Calculated properties

[r²SCAN+U] LiNiP4O12 (space group Cc): net magnetization = 0.00 μB per atom
[r²SCAN] CuCa₂F₆ (space group Cmce, no. 64): net magnetization = 0.11 μB per atom
[r²SCAN+U] URbGeO₅ (space group C2/c, no. 15): net magnetization = 0.00 μB per atom
[r²SCAN+U] ludwigite-type Ni₂AlO₅B: net magnetization = 0.00 μB per atom
[r²SCAN] Ir₃NiSc₄ (space group I4/mmm, no. 139): net magnetization = 0.00 μB per atom
[r²SCAN+rVV10] NpSe₂I₂ (space group C2/m, no. 12): net magnetization = 0.00 μB per atom
[r²SCAN] Ba₄GeSb (space group Pnma, no. 62): net magnetization = 0.00 μB per atom
[r²SCAN+rVV10] GdTe₃ (space group Cmcm, no. 63): net magnetization = 0.00 μB per atom
[r²SCAN+rVV10] CdAg₃Cl₈ (space group C2/m, no. 12): net magnetization = 0.00 μB per atom
[r²SCAN] PtCd₂Li₃O₆ (space group C2/m, no. 12): net magnetization = 0.08 μB per atom
[r²SCAN+rVV10] PaSr₂Se₄ (space group Pbam, no. 55): net magnetization = 0.00 μB per atom
[r²SCAN] InGdRb₂O₄ (space group P3̄m1, no. 164): net magnetization = 0.00 μB per atom